Computed values

* substrate-free HfO2 film 8 cation layers thick, cut parallel to the (100) plane of the tetragonal P42/nmc crystal, Miller indices referred to a 3.6 × 3.6 × 5.2 Å cell, 1 HF adsorbed per 37 Å² surface cell on each side: r2SCAN+rVV10 (remark: not checked against measurements; it may have no barrier to the lower form; only metastable) mid-film cation–anion polar displacement (in-plane magnitude) 0.032 Å, out-of-plane cation–anion polar displacement magnitude δ⊥ at the film center 0.000 Å
* free-standing (010) slab of monoclinic (P21/c) Hf0.5Zr0.5O2 with 6 cation layers, alternating Hf and Zr planes, -3% biaxial strain, clean surfaces: r2SCAN+rVV10 (remark: not checked against measurements) mid-film cation–anion polar displacement (in-plane magnitude) 0.028 Å, out-of-plane cation–anion polar displacement magnitude δ⊥ at the film center 0.005 Å
* a free-standing (110) film of 6 cation layers cut from tetragonal (P42/nmc) ZrO2, indexed on a 3.6 × 3.6 × 5.2 Å cell, with 1 NH3 taken up on each face per 26 Å² cell: r2SCAN+rVV10 (remark: not checked against measurements; it may have no barrier to the lower form; only metastable) mid-film cation–anion polar displacement (in-plane magnitude) 0.022 Å, out-of-plane cation–anion polar displacement magnitude δ⊥ at the film center 0.004 Å